Simulation summary

Task: estimate the DFT (LDA) result for the (110) surface of Mg2PdBi (P4/mmm) (4.6 Å film).
Answer: density of states within about 0.2 eV of the Fermi level 0.367 states/eV per atom

Task: estimate the DFT-PBEsol result for trigonal TaMoN2(11-20) surface (P-3m1) (thickness t = 7.2 Å).
Answer: density of states within about 0.2 eV of the Fermi level 0.552 states/eV per atom

Task: estimate the DFT (r2SCAN) result for hexagonal Al5Si(10-10) surface (P-62m) (thickness t = 8.4 Å).
Answer: density of states within about 0.2 eV of the Fermi level 0.417 states/eV per atom

Q: What does DFT (r2SCAN) give for the (100) surface of BaMnIrAs2 (I-4m2) (5.9 Å film) (remark: not the ground state)?
A: The density of states within about 0.2 eV of the Fermi level is 0.426 states/eV per atom, the spin polarisation near the Fermi level is 12.50 % and the largest spin moment on one atom is 3.904 μB.

Task: estimate the hybrid DFT (HSE06) result for rhombohedral IrPt2Sn4(10-11) surface (R-3m) (thickness t = 10.9 Å).
Answer: density of states within about 0.2 eV of the Fermi level 0.374 states/eV per atom

Task: estimate the DFT (r2SCAN) result for a (11-20) film of Rh2CoAl (roughly 8 Å in thickness, outermost Al sites occupied by Ga).
Answer: density of states within about 0.2 eV of the Fermi level 0.881 states/eV per atom, spin polarisation near the Fermi level -0.74 % and largest spin moment on one atom 1.987 μB

Task: estimate the BEEF-vdW result for the (100) surface of La3Cu2Sn2 (Immm) (10.9 Å film).
Answer: density of states within about 0.2 eV of the Fermi level 1.163 states/eV per atom, spin polarisation near the Fermi level 17.80 % and largest spin moment on one atom 0.226 μB

Q: What does DFT (LDA) give for HfRuNiSi2 (I-4m2)?
A: The density of states within about 0.2 eV of the Fermi level is 0.478 states/eV per atom.